4H-silicon carbide, copper-for-silicon substitution, 4H polytype, charge +1, spin 1, on the hexagonal site of Si, about C1 symmetry, nucleus: C with 3 Si at 1.87 Å and 1 Cu at 2.02 Å, with the most spin, mean of 2 alike by PBEsol on HSE06 geometries → isotropic ¹³C hyperfine coupling a 18.2 MHz, axial ¹³C hyperfine coupling b (A∥ = a + 2b) 13.7 MHz, net spin on the atom (in its Voronoi cell) 0.320 electrons